Computed values

r2SCAN+rVV10 shifted to the HSE06 gap run on CsMnSbS3 (space group Cmcm, No. 63) finished: refractive index at 589 nm (along a) = 3.12, refractive index at 589 nm (along b) = 2.77, refractive index at 589 nm (along c) = 1.81
r2SCAN shifted to the HSE06 gap run on Ba3ZnRu2O9 (space group P-3m1, No. 164) finished: refractive index at 589 nm (across c) = 2.79, refractive index at 589 nm (along c) = 2.83
r2SCAN shifted to the HSE06 gap run on Tm6TeO12 (space group R-3, No. 148) finished: refractive index at 589 nm (across c) = 1.94, refractive index at 589 nm (along c) = 1.92
r2SCAN shifted to the HSE06 gap run on Na6PdP2 (space group R-3m) finished: refractive index at 589 nm (across c) = 3.02, refractive index at 589 nm (along c) = 4.40
r2SCAN shifted to the HSE06 gap with spin–orbit coupling run on arsenopyrite-type RhSb2 finished: refractive index at 589 nm (at 46° from a) = 4.79, refractive index at 589 nm (along b) = 5.18, refractive index at 589 nm (at 19° from c) = 5.28
r2SCAN shifted to the HSE06 gap run on BaO2 (space group P21/c, No. 14) finished: refractive index at 589 nm (nearly perpendicular to the bc plane) = 1.79, refractive index at 589 nm (along b) = 1.80, refractive index at 589 nm (at 3° from c) = 1.92; vs expt.: BaO2 (I4/mmm): refractive index = 1.775 (at 589 nm, middle principal value)
r2SCAN+U shifted to the HSE06 gap run on Na3V(SO4)3 (space group P-1, No. 2) finished: refractive index at 589 nm (at 24° from c) = 1.62, refractive index at 589 nm (at 14° from b) = 1.63, refractive index at 589 nm (at 55° from a) = 1.65
r2SCAN shifted to the HSE06 gap run on rruffite (Ca2Cu(AsO4)2·2H2O) finished: refractive index at 589 nm (at 32° from a) = 1.67, refractive index at 589 nm (along b) = 1.69, refractive index at 589 nm (at 52° from c) = 1.71
r2SCAN+rVV10 shifted to the HSE06 gap run on C2H7ClN4S (space group P21/c, No. 14) finished: refractive index at 589 nm (along b) = 1.73, refractive index at 589 nm (at 25° from a) = 1.87, refractive index at 589 nm (at 24° from c) = 1.91
r2SCAN+rVV10 shifted to the HSE06 gap run on AlSiTe3 (space group P-31m, No. 162) finished: refractive index at 589 nm (across c) = 4.07, refractive index at 589 nm (along c) = 3.24
r2SCAN+U shifted to the HSE06 gap run on NiSe3O9 (space group Cc) finished: refractive index at 589 nm (nearly perpendicular to the ab plane) = 1.90, refractive index at 589 nm (along b) = 1.91, refractive index at 589 nm (at 5° from a) = 1.93
r2SCAN+U+rVV10 shifted to the HSE06 gap run on Na3MnIn3Cl8 (space group R-3m, No. 166) finished: refractive index at 589 nm (across c) = 2.00, refractive index at 589 nm (along c) = 2.02
r2SCAN shifted to the HSE06 gap run on Ce2CdN2Se2 (space group P42/nmc, No. 137) finished: refractive index at 589 nm (across c) = 3.86, refractive index at 589 nm (along c) = 3.60
r2SCAN shifted to the HSE06 gap run on SrPtUO6 (space group P-31c, No. 163) finished: refractive index at 589 nm (across c) = 2.26, refractive index at 589 nm (along c) = 2.02
r2SCAN shifted to the HSE06 gap run on BaTc2O8 (space group C2/m, No. 12) finished: refractive index at 589 nm (along b) = 2.07, refractive index at 589 nm (at 13° from a) = 2.10, refractive index at 589 nm (at 18° from c) = 2.12
r2SCAN shifted to the HSE06 gap run on TlH2Cl3 (space group C2/c, No. 15) finished: refractive index at 589 nm (at 40° from c) = 1.76, refractive index at 589 nm (along b) = 1.88, refractive index at 589 nm (at 16° from a) = 1.89
r2SCAN+rVV10 shifted to the HSE06 gap run on RbAcSnS4 (space group P21/m) finished: refractive index at 589 nm (at 31° from c) = 2.20, refractive index at 589 nm (along b) = 2.24, refractive index at 589 nm (at 14° from a) = 2.29
r2SCAN+rVV10 shifted to the HSE06 gap run on BiScBr6 (space group C2, No. 5) finished: refractive index at 589 nm (perpendicular to the ab plane) = 2.13, refractive index at 589 nm (along a) = 2.24, refractive index at 589 nm (along b) = 2.24
r2SCAN+U shifted to the HSE06 gap run on Ca4Mn4O11 (space group P21, No. 4) finished: refractive index at 589 nm (along a) = 2.54, refractive index at 589 nm (along c) = 2.61, refractive index at 589 nm (along b) = 2.65
r2SCAN+rVV10 shifted to the HSE06 gap run on Cd2ZnTe2Se (space group Cmc21, No. 36) finished: refractive index at 589 nm (along a) = 2.94, refractive index at 589 nm (along b) = 2.92, refractive index at 589 nm (along c) = 2.95
r2SCAN+rVV10 shifted to the HSE06 gap run on CdH2SBr2 (space group Cmc21, No. 36) finished: refractive index at 589 nm (along a) = 2.00, refractive index at 589 nm (along b) = 1.94, refractive index at 589 nm (along c) = 2.03
r2SCAN+rVV10 shifted to the HSE06 gap run on CsTl2HCl4 (space group Fmm2, No. 42) finished: refractive index at 589 nm (along a) = 2.14, refractive index at 589 nm (along b) = 1.89, refractive index at 589 nm (along c) = 1.98
r2SCAN+rVV10 shifted to the HSE06 gap run on Na2AgSbCl6 (space group R3, No. 146) finished: refractive index at 589 nm (across c) = 2.07, refractive index at 589 nm (along c) = 2.08
r2SCAN+rVV10 shifted to the HSE06 gap run on Cd5TeS4 (space group I-4m2, No. 119) finished: refractive index at 589 nm (across c) = 2.54, refractive index at 589 nm (along c) = 2.68